PBEsol run on hcp elemental silver finished: DOS within ~0.2 eV of E_F = 0.279 states/eV per atom, mean magnitude of the group velocity on the Fermi surface = 13.37 10⁵ m/s, polarization-averaged intraband plasma energy = 9.105 eV, in-plane Drude plasma frequency = 9.126 eV, ω_p ∥ c = 9.064 eV, (ρλ)_avg over directions = 8.230 10⁻¹⁶ Ω m² [measured: Ag (Fm-3m): plasma energy = 9.2 eV (Drude plasma energy), plasma energy = 9.2 eV (optical constants), plasma energy = 9.1 eV (Drude model parameter)]
PBEsol run on Ba2LaSbO6 (Fm-3m, No. 225) (remark: doubtful: it includes the strain energy of another functional's geometry) finished: enthalpy of formation = -2.73 eV per atom
PBEsol run on Sc2PBr (P4/mmm, No. 123) finished: frequency of the lowest Γ-point optical mode (negative values denote imaginary frequencies) = 78.01 cm-1
PBE run on yttrium orthoaluminate (C2/m, No. 12) finished: mean distance between the yttrium site and the 4 closest atoms = 2.225 Å
PBE run on Sn3SeTe2 (P-3m1), -2.25% biaxial strain in the (0001) plane finished: E_strain = 7.563 meV per atom, average in-plane stress (tensile positive) = -1.749 GPa
r2SCAN run on AgIn (P-3m1, No. 164) (remark: doubtful: the k-mesh, or the interpolation on it, may be too coarse) finished: DOS within ~0.2 eV of E_F = 0.272 states/eV per atom, mean magnitude of the group velocity on the Fermi surface = 10.55 10⁵ m/s
MACE-MPA-0 (machine-learned potential) run on Pb3ZrTi2O9 (P-3m1, No. 164) finished: V/N = 13.5 Å³/atom
r2SCAN run on TaW3 (Fm-3m) finished: V/N = 16.2 Å³/atom
HSE06@PBE run on MoTe2, sheet, +4.5% uniaxial strain in its plane, at right angles to a shortest lattice vector, other dimensions held finished: calculated lowest direct band-gap energy E_dir = 1.455 eV
r2SCAN run on Ca6VCo3O12 (C2, No. 5) finished: calculated band gap on the k-point mesh, which may exceed the true gap (0 if below 0.1 eV) = 0.40 eV
PET-MAD-S 1.6+D3(BJ) (machine-learned potential) run on MoSSe (P-3m1, No. 164) finished: total-energy difference E − E(ordered P3m1) = 0.027 meV per atom
PBEsol+D3(BJ) run on PbFCl-type BaFI finished: calculated band-gap energy = 3.64 eV